First-principles data

MACE-MPA-0 (machine-learned potential) gives tetragonal GaAl2Sb3 (I-4m2, tetragonal) (-0.5% uniaxial strain along [001]) (remark: without LO-TO splitting) a highest zone-center phonon of 292 cm⁻¹.

PET-MAD-S 1.6 (machine-learned potential) predicts that ScInN2 (P-3m1) has a formation energy of -1.1 eV per atom.

DFT-PBE gives rhombohedral PtNi3 (R-3m, rhombohedral) (spins ferromagnetic) (remark: doubtful: it includes the strain energy of another functional's geometry) a formation energy of 0.0 eV per atom.

DFT-PBEsol predicts that tetragonal SnWO5 (I4mm, tetragonal) has a volume of 19 Å³ per atom.